Calculated properties

formula, space group, case, theory, remark, result
BaMgSe2, "Pnma, no. 62", T = 300 K, r2SCAN+rVV10, -, lattice thermal conductivity 1.3 W m⁻¹ K⁻¹; κL (isotopically pure) 1.3 W m⁻¹ K⁻¹; lattice thermal conductivity at a grain size of 100 nm 1.1 W m⁻¹ K⁻¹; phonon thermal diffusivity Dph 0.91 mm²/s; isochoric heat capacity per unit volume 1.41 MJ/(m³ K); heat-capacity-weighted anharmonic linewidth (% of frequency) 4.0
VBSe3, "R-3, no. 148", T = 300 K, r2SCAN+rVV10, "metallic, and in good metals electrons carry most of the heat; the lattice part leaves out scattering by electrons, so may be too high", lattice thermal conductivity 6.5 W m⁻¹ K⁻¹; κL (isotopically pure) 6.7 W m⁻¹ K⁻¹; lattice thermal conductivity at a grain size of 100 nm 4.4 W m⁻¹ K⁻¹; phonon thermal diffusivity Dph 3.4 mm²/s; isochoric heat capacity per unit volume 1.91 MJ/(m³ K); heat-capacity-weighted anharmonic linewidth (% of frequency) 1.1
Ba2MgBi2, "Cmc21, no. 36", T = 600 K, r2SCAN+rVV10, -, "κL,a 1.0 W m⁻¹ K⁻¹; LTC along the b-axis 0.55 W m⁻¹ K⁻¹; lattice thermal conductivity along the c axis 0.67 W m⁻¹ K⁻¹"
Cd2TeSe, P3m1, at 300 K, r2SCAN+rVV10, -, lattice thermal conductivity 3.4 W m⁻¹ K⁻¹; κL (isotopically pure) 3.5 W m⁻¹ K⁻¹; lattice thermal conductivity at a grain size of 100 nm 1.9 W m⁻¹ K⁻¹; phonon thermal diffusivity Dph 2.7 mm²/s; isochoric heat capacity per unit volume 1.28 MJ/(m³ K); heat-capacity-weighted anharmonic linewidth (% of frequency) 3.4